Calculated properties

| compound | symmetry | system | functional | remark | result | observed |
|---|---|---|---|---|---|---|
| CrRh5 | No. 123 | - | r2SCAN+rVV10 | - | density of states within about 0.2 eV of the Fermi level 1.085 states/eV per atom | - |
| Cu4NiCd | No. 123 | - | DFT (PBEsol) | - | density of states within about 0.2 eV of the Fermi level 0.365 states/eV per atom | - |
| tetrataenite (FeNi) | - | under uniaxial strain of -1.2% in the [001] direction | PBEsol+SOC | - | density of states within about 0.2 eV of the Fermi level 0.646 states/eV per atom; largest spin moment on one atom 2.566 μB; largest orbital moment on one atom, in size 0.052 μB | unstrained Fe0.5Ni0.5 (alloy, Fm-3m): ordered moment 2.54 μB (single crystal, for Fe, 300 K, disordered, neutron scattering) |
| IrGe | No. 194 | - | DFT (PBEsol) | - | density of states within about 0.2 eV of the Fermi level 0.359 states/eV per atom; mean Fermi velocity 8.310 10⁵ m/s; shear modulus (Hill average) 71.47 GPa; Young's modulus (Hill average) 192.4 GPa; energy relative to the Pnma structure 65.42 meV/atom; Poisson's ratio (Hill average) 0.346 | - |
| V3Cr2C2N3 | No. 160 | - | LDA (VWN) | - | density of states within about 0.2 eV of the Fermi level 0.878 states/eV per atom; spin polarisation near the Fermi level 27.13 %; largest spin moment on one atom 2.066 μB | - |
| VOCl (vanadium(III) oxide chloride) | - | 2D slab, isotropic in-plane strain of +4.8% | WC | - | density of states within about 0.2 eV of the Fermi level 0.871 states/eV per atom; spin polarisation near the Fermi level 100 %; largest spin moment on one atom 1.554 μB | - |
| YInI | No. 164 | - | HSE06+D3(BJ) | - | density of states within about 0.2 eV of the Fermi level 0.075 states/eV per atom | - |
| SnAu2SbBi2 | No. 8 | at 4 GPa | DFT (PBEsol) | doubtful: the k-mesh, or the interpolation on it, may be too coarse | density of states within about 0.2 eV of the Fermi level 0.343 states/eV per atom | - |
| MnP-type IrSi | Pnma | +0.5% biaxial strain in the (001) plane | r2SCAN meta-GGA | - | density of states within about 0.2 eV of the Fermi level 0.423 states/eV per atom; energy relative to the unstrained cell 0.783 meV/atom; mean in-plane stress, positive in tension 1.865 GPa | - |
| Lu3O | No. 193 | +1.6% (10-10) biaxial strain, out-of-plane dimension fixed | DFT (PBEsol) | - | density of states within about 0.2 eV of the Fermi level 0.930 states/eV per atom; energy relative to the unstrained cell 5.737 meV/atom; mean in-plane stress, positive in tension 2.717 GPa | - |
| Rh2Ag | No. 164 | - | MGGAC | - | density of states within about 0.2 eV of the Fermi level 1.093 states/eV per atom; mean Fermi velocity 3.818 10⁵ m/s | - |
| TaVPd4Ni2 | C222 | - | DFT (PBEsol) | - | density of states within about 0.2 eV of the Fermi level 0.548 states/eV per atom; spin polarisation near the Fermi level 15.44 %; largest spin moment on one atom 0.527 μB | - |
| Ag3Pd3InSb | No. 44 | biaxial ε_∥ = -1.2%, (010) plane | r2SCAN+SOC | - | density of states within about 0.2 eV of the Fermi level 0.361 states/eV per atom | - |
| Pt3Zn4 | No. 166 | - | HSE06 hybrid DFT | - | density of states within about 0.2 eV of the Fermi level 0.316 states/eV per atom; shear modulus (Hill average) 34.48 GPa; Young's modulus (Hill average) 95.74 GPa; elastic constant C11 220.5 GPa; elastic constant C12 123.4 GPa; elastic constant C13 102.5 GPa | - |
| Ti4CuAl | No. 123 | biaxial ε_∥ = -1.5%, (110) plane | vdW-DF3-opt1 | - | density of states within about 0.2 eV of the Fermi level 0.893 states/eV per atom | - |
| Mg4AlSe5 | No. 139 | - | HSE06 hybrid DFT | - | density of states within about 0.2 eV of the Fermi level 0.061 states/eV per atom | - |
| NbMoS4 | - | 2D slab, isotropic in-plane strain of +1% | GFN1-xTB (tight binding) | - | density of states within about 0.2 eV of the Fermi level 0.892 states/eV per atom; energy relative to the unstrained cell 2.175 meV/atom; mean in-plane stress, positive in tension 0.888 N/m | - |
| SrPd2In | No. 59 | - | TASK | - | density of states within about 0.2 eV of the Fermi level 0.312 states/eV per atom | - |
| Co2IrNi3Ga2 | No. 115 | - | AM05 | - | density of states within about 0.2 eV of the Fermi level 0.943 states/eV per atom; spin polarisation near the Fermi level -51.77 %; largest spin moment on one atom 1.478 μB | - |
| V6AlGa | No. 38 | with the lattice vectors of Ta6AlGa | DFT (PBEsol) | - | density of states within about 0.2 eV of the Fermi level 1.170 states/eV per atom | - |
| Co3Ga | Cmcm | on the lattice of Co3Si | DFT-LDA | - | density of states within about 0.2 eV of the Fermi level 0.967 states/eV per atom; spin polarisation near the Fermi level -58.99 %; largest spin moment on one atom 1.556 μB | - |
| CoPdNi2Si4 | No. 6 | biaxial ε_∥ = -3%, (001) plane | rev-vdW-DF2 | - | density of states within about 0.2 eV of the Fermi level 0.279 states/eV per atom | - |
| SrCu2O3 | No. 65 | under uniaxial strain of -3% in the [001] direction | HSE06 hybrid DFT | - | density of states within about 0.2 eV of the Fermi level 0.193 states/eV per atom | - |
| Pu4As3P | No. 221 | +1.5% (001) biaxial strain, out-of-plane dimension fixed | r2SCAN meta-GGA | doubtful: the cells may be in different spin or electronic states, so their differences needn't come from the stated change | density of states within about 0.2 eV of the Fermi level 0.852 states/eV per atom; spin polarisation near the Fermi level 99.32 %; largest spin moment on one atom 4.770 μB; energy relative to the unstrained cell -0.285 meV/atom | - |